Calculated properties

crystal, symmetry, theory, remark, energy of formation [eV/atom]
Mn2Ir3Ge, "P63/mmc, #194", PBEsol, not the ground state, 0.10